DFT results

PBEsol run on CrVTa₂ [P4/mmm] finished: DOS within ~0.4 eV of E_F = 1.334 states/eV per atom, energy of mixing ΔE_mix (reference states: V₃Cr and Ta₃Cr, both in space group P4/mmm) = 1.955 meV per atom